harmonic transition-state theory on optB88-vdW//rev-vdW-DF2 gives the surface reaction CH₂C(O)CHCCCH_ads → CH₂C(O)CHCC_ads + CH_ads over Rh(100) (remark: the same calculation in rev-vdW-DF2 missed its lab check on barriers) a log10 of the forward rate constant in s⁻¹ (200 °C) of 3.7, a log10 of the forward rate constant in s⁻¹ (300 °C) of 5.3, a log10 of the forward rate constant in s⁻¹ (400 °C) of 6.4 and a log10 of the backward rate constant in s⁻¹ (300 °C, per site at unit coverages) of -0.4. harmonic transition-state theory on optB88-vdW//rev-vdW-DF2 gives the N₂H₄* → 2 NH₂* step on Ru(0001) bearing an adlayer of 2.9 CH₂CHCH₂/nm² (1.02 nm² cell) (remark: the same calculation in rev-vdW-DF2 missed its lab check on clean surfaces' barriers) a log10 of the forward rate constant in s⁻¹ (200 °C) of 9.6, a log10 of the forward rate constant in s⁻¹ (300 °C) of 10.2, a log10 of the forward rate constant in s⁻¹ (400 °C) of 10.6 and a log10 of the backward rate constant in s⁻¹ (300 °C, per site at unit coverages) of -7.6.